Computed values

pristine wurtzite ZnO(10-10), reaction SiH3* → SiH2* + H* (further dissociation; following SiH3(NiPr2) → SiH3* + NiPr2*; the grafted Si is bonded to one O of the surface), 1.34 nm² cell by RPBE//r2SCAN+rVV10 (remark: not checked against measurements) → reaction energy -0.10 eV, reaction energy for forming the product at the most favorable site found -0.51 eV
a-Si3N4 (NH2 areal density = 4.3 nm⁻², NH areal density = 4.3 nm⁻²), etch step (*N)3Si(NH2) + HCl(g) → (*N)3SiCl + NH3(g) (HCl replacing NH2), at the Si that starts bonded to N at 1.73, N at 1.73, N at 1.79 and N at 1.79 Å, whose 1.73 Å bond breaks, 1.16 nm² cell by r2SCAN+rVV10 (remark: not checked against measurements; its edge-sharing tetrahedra may be unusually reactive; one patch of a glass that a learned potential made; one site of one small amorphous model; the surface is metastable, as it has a lower form) → net energy change from isolated reactants to isolated products -0.47 eV, reaction energy from separated reactants to adsorbed products -0.98 eV, energy required to desorb the volatile reaction product 0.51 eV
CH3CH2C(a) → CH3CHC(a) + H(a) on the Ir(100) facet by rev-vdW-DF2 (remark: not checked against measurements) → reaction energy E_rxn, non-interacting separate adsorbates -0.03 eV
surface reaction ZrF4* + AlH3* → AlH3F* + ZrF3* on Al-terminated D0_23-ZrAl3(110) by r2SCAN+rVV10//rev-vdW-DF2 (remark: this method puts whole depositions too far uphill) → reaction energy E_rxn, non-interacting separate adsorbates 1.03 eV
amorphous SiBCN with 8% H (modelled as Si28B24N54C8H10), reaction Si-N + CH3OH → Si-OCH3 + H-N of one molecule with one Si-N bond, at one 1.77 Å bond picked for a low transition state, with the attacked Si bonded to 3 N and 1 C, and the leaving N to 1 H, 1 B and 1 Si at angles of 108° and 146° to the bond by PBE0-D3(BJ) on r2SCAN+rVV10 geometries (remark: the same calculation in r2SCAN+rVV10 missed its lab check on reaction energies; the glass is a bond-switching model; other bonds change too; this glass's gap and easiest reactions may be those of defects) → energy change on reaction, starting from the free gas and the gas-free glass (negative when favoured) -1.77 eV
OH-terminated α-cristobalite SiO2(101) with 4.9 OH nm⁻² as single silanols, reaction O-SiH2I* + O → O-SiHI* + OH (hydrogen abstraction by a radical; following O-H* + SiH2I2 → O-SiH2I* + HI; the grafted Si is bonded to one O of the surface), 1.63 nm² cell by rev-vdW-DF2//r2SCAN+rVV10 (remark: not checked against measurements; a structure isn't fully relaxed) → reaction energy from isolated reactants to adsorbed products (before desorption) -1.44 eV, ΔE for desorption of the volatile product 0.60 eV
fluorinated α-Al2O3(0001), with 10.2 F per nm², ligand transfer F* + Al(CH3)3 → CH3* + AlF(CH3)2, which hands CH3 to a top Al atom (originally bonded to 2 O and 2 F; already with 1 CH3 in place of as many F), 1.37 nm² cell by rev-vdW-DF2//r2SCAN+rVV10 (remark: not checked against measurements; the ligand ends on another atom; the starting surface has a lower form) → reaction energy from the deepest bound state found to the separated products 1.67 eV
reaction iPr-amd* → CH3CH(CH3)NC(CH3)N* + CH3CHCH3* on Al/Cu-terminated θ-CuAl2(101), iPr-amd: N,N'-diisopropylacetamidinate by RPBE//rev-vdW-DF2 (remark: not checked against measurements) → reaction energy E_rxn, non-interacting separate adsorbates -0.63 eV
amorphous GeS2 network, reaction S-S + H2 → S-H + H-S of one molecule with one S-S bond, lowest found in a search over such bonds by PBE0-D3(BJ) on r2SCAN+rVV10 geometries (remark: the same calculation in r2SCAN+rVV10 missed its lab check on reaction energies; a learned potential made the glass) → energy change on reaction, starting from the free gas and the gas-free glass (negative when favoured) -1.30 eV
Si3H8(ads) → SiH3SiH2(ads) + SiH3(ads) on the Si-terminated (10-12) surface of TaSi2 at a CH3 precoverage of 7.9 nm⁻², 1.53 nm² cell by rev-vdW-DF2 (remark: not checked against measurements; the surface itself rearranges; the layer rearranges into a lower form than its reference; an adsorbed state may be short-lived; it may split as it lands; the layer rearranges into a higher form than its reference, and a lower one may exist; the layer has a lower arrangement that the search missed) → reaction energy E_rxn, non-interacting separate adsorbates -1.06 eV
the reaction COH* → OH* + C* on Al-terminated NiAl(100) by optB88-vdW//rev-vdW-DF2 (remark: not checked against measurements) → reaction energy E_rxn, non-interacting separate adsorbates -2.65 eV
SiH3SiHSiH2(ads) → SiH3SiH(ads) + SiH2(ads) on mixed-terminated (Co/Si) CoSi2(110) by RPBE//rev-vdW-DF2 (remark: not checked against measurements) → reaction energy E_rxn, non-interacting separate adsorbates -0.56 eV
amorphous Al2SiO5 network, reaction Al-O + HCl → Al-Cl + H-O of one molecule with one Al-O bond, at one 1.7 Å bond picked for a low transition state and for a low product, with the attacked Al bonded to 4 O, and the leaving O to 2 Al at an angle of 126° to the bond by PBE0-D3(BJ) on r2SCAN+rVV10 geometries (remark: the same calculation in r2SCAN+rVV10 missed its lab check on reaction energies; a learned potential made the glass; other bonds change too; the search is unsure in glasses with a metal; the molecule falls apart with no barrier; the attacked bond doesn't fully break) → energy change on reaction, starting from the free gas and the gas-free glass (negative when favoured) -1.20 eV
dissociation of adsorbed cyclo[CH2CH2CH2CH2CH2CH2] into adsorbed cyclo[CH2CH2CH2CH2CH2CH] and adsorbed H on the Mo/Si-terminated tetragonal MoSi2(110) slab by rev-vdW-DF2 (remark: not checked against measurements) → reaction energy E_rxn, non-interacting separate adsorbates 0.41 eV
AlOF in amorphous form, ligand transfer F* + AlH(CH3)2 → H* + AlF(CH3)2, which hands H to a top Al atom (originally bonded to 4 F and 2 O), 1.39 nm² cell by r2SCAN+rVV10 (remark: not checked against measurements; one site of one small amorphous model; the ligand ends on another atom; the starting site has a lower form) → reaction energy from the deepest bound state found to the separated products 2.33 eV
otherwise clean, 2×1-reconstructed (001) face of silicon with rebonded steps of type SB, reaction Br* + H* → HBr(g) (recombinative desorption) at the two atoms of the upper terrace's last dimer (Si-Br and Ge-H), 4.73 nm² cell by r2SCAN+rVV10 (remark: not checked against measurements; a structure isn't fully relaxed; other bonds change too; the steps were kept buckled, though a level form with spins is lower in some methods) → reaction energy with products at infinite separation 2.46 eV, energy cost of desorbing the gaseous product from the surface 0.08 eV
fivefold-coordinated site on GaF3(01-12), ligand transfer F* + SiCl3(CH3) → Cl* + SiFCl2(CH3), which hands Cl to a top Ga atom (originally bonded to 5 F), 2.01 nm² cell by r2SCAN+rVV10 (remark: not checked against measurements; the ligand ends on another atom) → energy of reaction between the separated reactants and the separated products -0.73 eV, desorption energy of the gaseous reaction product 0.74 eV
amorphous Hf2Si2O5N2 network, reaction Hf-N + H2 → Hf-H + H-N of one molecule with one Hf-N bond, at one 2.22 Å bond picked as typical, with the attacked Hf bonded to 3 O and 4 N, and the leaving N to 4 Hf at angles of 94°, 112° and 113° to the bond by rev-vdW-DF2 on r2SCAN+rVV10 geometries (remark: the same calculation in r2SCAN+rVV10 missed its lab check on reaction energies; a learned potential made the glass; other bonds change too; the search is unsure in glasses with a metal; the attacked bond doesn't fully break; includes a lasting rearrangement of the glass) → energy change on reaction, starting from the free gas and the gas-free glass (negative when favoured) 1.63 eV
reaction SiH2I2* → SiH2I* + I* on Si-terminated PtSi(011) (axes b < a < c) precovered with 3.8 CH3 per nm², 1.58 nm² cell by rev-vdW-DF2 (remark: not checked against measurements) → reaction energy E_rxn, non-interacting separate adsorbates -1.58 eV
CH3OH(ads) → CH2OH(ads) + H(ads) on Ru(0001) at an O precoverage of 5.9 nm⁻², 1.02 nm² cell by optB88-vdW//rev-vdW-DF2 (remark: not checked against measurements) → reaction energy E_rxn, non-interacting separate adsorbates 0.63 eV
elementary step AlI2* + NiCl2* → AlClI2* + NiCl* on Al-terminated Ni2Al3(10-11) by rev-vdW-DF2 (remark: this method puts whole depositions too far uphill) → reaction energy E_rxn, non-interacting separate adsorbates -0.33 eV
fivefold-coordinated site on ScF3(100), ligand transfer F* + AlCl(CH3)2 → Cl* + AlF(CH3)2, which hands Cl to a top Sc atom (originally bonded to 5 F; already with 1 Cl in place of as many F), 1.62 nm² cell by RPBE//r2SCAN+rVV10 (remark: not checked against measurements; other bonds change too) → energy of reaction between the separated reactants and the separated products 0.48 eV, reaction energy from the separated reactants to the adsorbed products, before desorption 0.52 eV, desorption energy of the gaseous reaction product -0.04 eV
amorphous Si:H at 10 at.% H concentration (cell composition H12Si108), reaction Si-H + NH3 → Si-NH2 + H2 of one molecule with one Si-H bond, at one 1.5 Å bond picked as typical, with the attacked Si bonded to H at 1.50, Si at 2.33, Si at 2.35 and Si at 2.48 Å, and the leaving H to 1 Si by r2SCAN+rVV10 (remark: this method missed its lab check on reaction energies; a learned potential made the glass; some cells of the glass have a lower form) → energy change on reaction (starting from the free gas and the empty glass, by-product lost to the gas phase, negative if energetically favoured) -0.09 eV
surface reaction Si2H6(a) → 2 SiH3(a) on Si-terminated NbSi2 (10-12) precovered with 6.5 Br per square nanometre, 1.53 nm² cell by r2SCAN+rVV10//rev-vdW-DF2 (remark: not checked against measurements; the surface itself rearranges; an adsorbed state may be short-lived) → reaction energy E_rxn, non-interacting separate adsorbates -0.18 eV